Simulation summary

Sc10Sn3As3 in P-62m / r2SCAN / (ρλ)_max (worst transport axis): 34.7 ×10⁻¹⁶ Ω m²
Y9Mg3C2 in P-3m1 / r2SCAN / (ρλ)_max (worst transport axis): 41.1 ×10⁻¹⁶ Ω m² / current spin polarisation P: -21 %
ScPt2Zn in Pmmn / r2SCAN / (ρλ)_max (worst transport axis): 16.8 ×10⁻¹⁶ Ω m²
HfMnPt2 in P4/mmm / r2SCAN / (ρλ)_max (worst transport axis): 25.8 ×10⁻¹⁶ Ω m² / current spin polarisation P: -16 %
YMoRu in Imma / r2SCAN / (ρλ)_max (worst transport axis): 12.4 ×10⁻¹⁶ Ω m²
Ca6InAl2 in Immm / r2SCAN / (ρλ)_max (worst transport axis): 71.6 ×10⁻¹⁶ Ω m² / current spin polarisation P: 16 %
Pd3Pt3Au2 in C2/m / r2SCAN / (ρλ)_max (worst transport axis): 9.72 ×10⁻¹⁶ Ω m² / current spin polarisation P: 4 %
MnCoRh2 in P4/mmm / r2SCAN / (ρλ)_max (worst transport axis): 10.5 ×10⁻¹⁶ Ω m² / current spin polarisation P: 28 %